| compound | space group | functional | result | measured |
|---|---|---|---|---|
| Sn3Cs2Sb2S10 | P21/c | HSE | computed band gap 2.63 eV | Sn3Cs2Sb2S10 (monoclinic): band gap 2.34 eV |
| intermetallic Sr3Pd6Ga2 | Im-3m | r²SCAN | electrons outside the atoms per formula unit 0.18 | - |